formula  symmetry  case  method  result
In3SbTe6  P21/m  Se substituting for Te (site 1 of 6), 1 in 24  r²SCAN+D4  substitution energy -0.41 eV
NiCu2AgAl  Pm  -  MACE-MPA-0 (machine-learned potential)  volume per atom 13.7 A^3/atom
Ni3AlTe4  I-42m  -  PBEsol+DMFT  long-time d-shell moment in the paramagnet (maximum over sites) 0.238 μB; largest instantaneous d-shell magnetic moment 1.021 μB; quasiparticle mass enhancement 1.646
Ca2Ag2Te2ICl  C2/m  -  r²SCAN+D3(BJ)  mean separation ⟨d⟩ between iodine and its 3 closest neighbors 3.161 Å; mean separation ⟨d⟩ between chlorine and its 3 closest neighbors 2.789 Å
Ti6GaN  -  (11-20) film, around 12 Å in thickness, indices relative to the ordered structure's axes, outermost Ti exchanged for Hf  r²SCAN  electron work function 3.58 eV
LaTiNi2Ge2  P-3m1  (11-20) slab, film thickness 6.1 Å  TASK  average DOS within approximately ±0.2 eV of the Fermi level 0.943 states/eV per atom
MgPdGa  Pnma  -  r²SCAN+rVV10+SOC  average DOS within approximately ±0.4 eV of the Fermi level 0.294 states/eV per atom
La2Ni4GeSi3  P-4m2  neutral lanthanum-on-nickel antisite defect (LaNi) (site 2 of 3), 30-atom supercell  LDA  average DOS within approximately ±0.4 eV of the Fermi level 0.528 states/eV per atom
Na2Li2TaNb3Te8  Cm  -  GGA-PBEsol  calculated energy gap 0.45 eV
KMg2Cd2As3  R-3m  (11-20) slab, film thickness 6.6 Å  r²SCAN  valence band maximum below the vacuum level 4.65 eV
Sr2CuO3 (distrontium cuprate)  Immm  carbon replacing oxygen (CO) (next to 2 Cu), x_C = 6.67%  r²SCAN+rVV10  average DOS within approximately ±0.4 eV of the Fermi level 0.221 states/eV per atom
HfNbV2O8  Cm  chromium replacing vanadium (Cr_V) (6-fold site), substitution level 1/6  r²SCAN  average DOS within approximately ±0.4 eV of the Fermi level 0.094 states/eV per atom; spin polarization P close to the Fermi level 99.97 %; total spin moment m_s of the cell 10 μB; maximum local spin moment 2.478 μB